{"formula": "Li3PSO3", "sg": "No. 8", "xc": "RPA@r²SCAN", "remark": "doubtful: it includes the strain energy of another functional's geometry", "ΔH_mix relative to Li3PO4 (I-42m) and Li3PS4 (I-42m) [meV atom⁻¹]": 67.18}